crystal  space group  system  method  remark  surface energy [J/m²]  experiment
CuPt-ordered Ga0.5Al0.5As  R3m  (11-20) face, 8.1 Å film  LDA  doubtful: it includes the strain energy of another functional's geometry  0.83  -
Ta2W  Fmmm  (100) surface, 6.4 Å film  LDA  doubtful: it includes the strain energy of another functional's geometry  3.91  -
β-trisilicon tetranitride  -  (0001) face, 4.4 Å film  PET-OMat-S (machine-learned potential)  -  2.82  Si3N4 (phase not stated): mean surface energy 1.8 J/m² (clean powder)
tetragonal BaZnPF  P4/nmm  (100) face, 8.3 Å film  RPBE  doubtful: it includes the strain energy of another functional's geometry  0.44  -
WC-type niobium(III) nitride  -  (11-20) face, 8.8 Å film  r²SCAN+rVV10  -  3.54  -
hexagonal aluminium diboride (AlB2)  P6/mmm  (11-20) face, 6.0 Å film  rev-vdW-DF2  doubtful: it includes the strain energy of another functional's geometry  2.29  -
W4Re  C2/m  (100) surface, 12.9 Å film  PET-MAD-S 1.6 (machine-learned potential)  -  3.83  -
Nb2C  P-3m1  (11-20) surface, 7.8 Å film  PBE  -  2.97  -
trigonal CdHgSeTe  P3m1  (11-20) face, 8.8 Å film  PBEsol  doubtful: it includes the strain energy of another functional's geometry  0.24  -
monoclinic Ni2Cu5 intermetallic  C2/m  (100) face, 8.2 Å film  PBEsol  -  2.06  -
orthorhombic TiTaAl4 intermetallic  Amm2  (010) face, 3.9 Å film  PBE  -  1.82  -
monoclinic PbSiGe2  Cm  (010) face, 8.4 Å film  PBE  -  0.65  -
tetragonal Zr2Ag intermetallic  I4/mmm  (001) face, 11.9 Å film  r2SCAN  -  2.49  -
Cs2S3  Cmc21  (100) surface, 11.4 Å film  PET-MAD-S 1.6 (machine-learned potential)  -  0.20  -
rhombohedral RuNi intermetallic  R-3m  (10-10) face, 6.1 Å film  PBEsol  doubtful: it includes the strain energy of another functional's geometry  2.90  -
C49 HfSi2  Cmcm  (001) surface, 9.1 Å film  PBEsol  -  1.72  -
orthorhombic ordered AlP0.4As0.6  Imm2  (100) face, 5.9 Å film  PBE+D4  doubtful: it includes the strain energy of another functional's geometry  1.10  -
t-zirconium(IV) oxide  -  (100) face, 5.4 Å film  r²SCAN+rVV10  doubtful: it includes the strain energy of another functional's geometry  2.09  ZrO2 (tetragonal, P42/nmc): mean surface energy 0.9 J/m² (powder, nanostructure, surface enthalpy, nanocrystalline, area from XRD crystallite size, oxide melt solution calorimetry)
FeB-type titanium monosilicide  -  (001) face, 9.9 Å film  RPBE  doubtful: it includes the strain energy of another functional's geometry  2.19  -
titanium(III) nitride (TiN)  -  (001) face, 6.4 Å film  PET-OMat-S (machine-learned potential)  -  1.09  -
Ti3Sn  Cmcm  (001) surface, 9.4 Å film  PET-MAD-S 1.6 (machine-learned potential)  -  1.69  -
rocksalt hafnium(IV) carbide  -  (001) face, 13.8 Å film  PET-OMAD-S (machine-learned potential)  -  1.91  HfC (phase not stated): mean surface energy 1.825 J/m² (1773 K, multiphase equilibrium)
hexagonal Hf3Sb2S3  P-62m  (10-11) face, 10.0 Å film  r2SCAN  doubtful: it includes the strain energy of another functional's geometry  0.54  -
aluminium nitride (AlN)  -  (10-10) face, 10.8 Å film  PBEsol  doubtful: it includes the strain energy of another functional's geometry  2.27  -